DFT results

vdW-DF-cx predicts that a neutral N interstitial in Zr4InGeN2 (P-6m2) (32-atom cell, from the pure elements) (remark: doubtful: it includes the strain energy of another functional's geometry) has a formation energy of -0.34 eV.

rVV10 predicts that a neutral Se-on-W antisite (next to 2 S and 4 Se) in W2Mo3S4Se6 (Cm) (30-atom cell, from the pure elements) has a formation energy of 4.61 eV.

optB88-vdW predicts that neutral interstitial Pd (Pd$_\text{i}$) in trigonal Pd$_{2}$AuSe$_{3}$ (P-3m1, No. 164) (36-atom supercell, elemental reference states) (remark: doubtful: it includes the strain energy of another functional's geometry) has a formation energy of 0.00 eV.

rev-vdW-DF2 gives a neutral Ir-site vacancy (V$_\text{Ir}$) (site 3 of 3) in orthorhombic Ca$_{2}$Ir$_{5}$B$_{4}$ (Fmmm, No. 69) (44-atom supercell, elemental reference states) (remark: doubtful: it includes the strain energy of another functional's geometry) a formation energy of 2.98 eV.

DFT-HSE06 predicts that a neutral N-site vacancy (V$_\text{N}$) (5-fold site) in orthorhombic LaTaN$_{2}$O (Pmc2$_{1}$, No. 26) (40-atom supercell, elemental reference states) (remark: doubtful: it includes the strain energy of another functional's geometry) has a formation energy of 3.76 eV.

GAM predicts that a neutral N vacancy (site 4 of 5) in Hf3TiN4 (C2/m) (48-atom cell, from the pure elements) (remark: doubtful: it includes the strain energy of another functional's geometry) has a formation energy of 1.44 eV.

DFT-PBEsol predicts that neutral interstitial C (C$_\text{i}$) in tetragonal LaPt$_{2}$ZnSi (P4/nmm, No. 129) (30-atom supercell, elemental reference states) has a formation energy of 1.74 eV.

DFT-r2SCAN predicts that a neutral Mg vacancy (site 1 of 3) in Mg3Cd2Zn2O7 (Cm) (42-atom cell, from the pure elements) has a formation energy of 8.96 eV.

rVV10 gives a neutral Te-site vacancy (V$_\text{Te}$) (site 1 of 2) in monoclinic Hf$_{5}$S$_{6}$Se$_{2}$Te$_{2}$ (Cm, No. 8) (30-atom supercell, elemental reference states) (remark: doubtful: it relaxed to a cell whose proportions differ from the given one's by over 8%) a formation energy of 2.62 eV.

r2SCAN+D3(BJ)-ATM predicts that neutral interstitial O (O$_\text{i}$) in tetragonal ordered Hf$_{0.875}$Ti$_{0.125}$C (P4/mmm, No. 123) (32-atom supercell, elemental reference states) has a formation energy of 0.61 eV.

PET-OMat-S (machine-learned potential) gives neutral Mg on the Ag site (Mg$_\text{Ag}$) (site 2 of 5) in tetragonal MgAg$_{12}$Sn$_{3}$ (P4/mmm, No. 123) (32-atom supercell, elemental reference states) a formation energy of -0.41 eV.

DFT-HSE06 predicts that a neutral Sb-site vacancy (V$_\text{Sb}$) in monoclinic Ga$_{3}$AlP$_{2}$Sb$_{2}$ (C2, No. 5) (32-atom supercell, elemental reference states) (remark: doubtful: it includes the strain energy of another functional's geometry) has a formation energy of 3.36 eV.

DFT-HSE06 gives a neutral Cd-on-Sn antisite (site 2 of 2) in CsKCdSn (Amm2) (32-atom cell, from the pure elements) (remark: doubtful: it includes the strain energy of another functional's geometry) a formation energy of 1.32 eV.

DFT (LDA) gives neutral Bi on the I site (Bi$_\text{I}$) in a sheet of Bi$_{2}$O$_{2}$BrI (24-atom supercell, elemental reference states) (remark: doubtful: it includes the strain energy of another functional's geometry) a formation energy of 3.56 eV.

MACE-MPA-0 (machine-learned potential) predicts that a neutral In-site vacancy (V$_\text{In}$) (6-fold site) in monoclinic CdZnIn$_{4}$O$_{8}$ (C2/m, No. 12) (28-atom supercell, elemental reference states) has a formation energy of 7.53 eV.

DFT-HSE06 predicts that a neutral Sn-site vacancy (V$_\text{Sn}$) in cubic UNi$_{2}$Sn (Fm-3m, No. 225) (32-atom supercell, elemental reference states) (remark: doubtful: it includes the strain energy of another functional's geometry) has a formation energy of -3.20 eV.

r2SCAN+SOC predicts that a neutral Ga vacancy (9-fold site) in Sr2IrGa2 (C2/m) (30-atom cell, from the pure elements) (remark: doubtful: it includes the strain energy of another functional's geometry) has a formation energy of 1.37 eV.

r2SCAN+SOC gives a neutral Ti vacancy in TiNb3C3 (R3m) (28-atom cell, from the pure elements) a formation energy of 5.13 eV.

AM05 gives a neutral Ba vacancy (3-fold site) in Ba9In4 (P-1) (26-atom cell, In-rich) (remark: doubtful: it includes the strain energy of another functional's geometry) a formation energy of 1.09 eV.

SOGGA predicts that a neutral O-site vacancy (V$_\text{O}$) (site 1 of 2) in tetragonal LuSi$_{2}$TaO$_{8}$ (I-4m2, No. 119) (36-atom supercell, elemental reference states) (remark: doubtful: it includes the strain energy of another functional's geometry) has a formation energy of 5.68 eV.

DFT-r2SCAN predicts that neutral interstitial O (O$_\text{i}$) in orthorhombic Zr$_{3}$TaN$_{2}$ (Cmcm, No. 63) (24-atom supercell, elemental reference states) has a formation energy of -4.52 eV.

optB88-vdW gives a neutral Sn-site vacancy (V$_\text{Sn}$) (site 1 of 3) in monoclinic In$_{2}$Sn$_{3}$S$_{7}$ (P2$_{1}$/m, No. 11) (48-atom supercell, elemental reference states) (remark: doubtful: it includes the strain energy of another functional's geometry) a formation energy of 2.25 eV.

DFT-r2SCAN gives neutral Na on the Mo site (Na$_\text{Mo}$) in rhombohedral NaMoCl$_{6}$ (R-3, No. 148) (32-atom supercell, elemental reference states) a formation energy of 4.69 eV.

MACE-MPA-0 (machine-learned potential) predicts that a neutral Rh-site vacancy (V$_\text{Rh}$) in tetragonal Mg$_{2}$NbRh$_{4}$In (P4/mmm, No. 123) (32-atom supercell, elemental reference states) has a formation energy of 1.65 eV.

DFT-r2SCAN gives a neutral P-site vacancy (V$_\text{P}$) in tetragonal In$_{4}$N$_{2}$PAs (P-42m, No. 111) (32-atom supercell, elemental reference states) a formation energy of 0.66 eV.

DFT-HSE06 gives a neutral O-site vacancy (V$_\text{O}$) in tetragonal Y$_{4}$In$_{2}$O (I4/mmm, No. 139) (35-atom supercell, elemental reference states) (remark: doubtful: it includes the strain energy of another functional's geometry) a formation energy of 6.12 eV.

PBEsol+D3 predicts that a neutral N-site vacancy (V$_\text{N}$) (site 2 of 3) in monoclinic In$_{8}$N$_{3}$P$_{2}$As$_{3}$ (Pm, No. 6) (32-atom supercell, elemental reference states) (remark: doubtful: it includes the strain energy of another functional's geometry) has a formation energy of 0.77 eV.

DFT (LDA) predicts that a neutral Ga-on-Sb antisite (site 2 of 2) in Ga3PSb2 (R3) (24-atom cell, from the pure elements) (remark: doubtful: it includes the strain energy of another functional's geometry) has a formation energy of 1.31 eV.

DFT-HSE06 predicts that neutral interstitial Sb (Sb$_\text{i}$) in tetragonal La$_{2}$Pd$_{4}$BiSb$_{3}$ (P-4m2, No. 115) (30-atom supercell, elemental reference states) (remark: doubtful: it includes the strain energy of another functional's geometry) has a formation energy of 1.89 eV.

OFR2 gives a neutral Ge vacancy (next to 4 Sn) in SnGe3Si (P1) (30-atom cell, from the pure elements) (remark: doubtful: it includes the strain energy of another functional's geometry) a formation energy of 1.14 eV.

DFT-r2SCAN gives neutral Ta on the Zn site (Ta$_\text{Zn}$) in tetragonal Ta$_{2}$MoZn (P4/mmm, No. 123) (32-atom supercell, elemental reference states) a formation energy of 0.43 eV.

r2SCAN+rVV10 predicts that a neutral N vacancy in VNCl4 (P-1) (36-atom cell, from the pure elements) has a formation energy of -1.62 eV.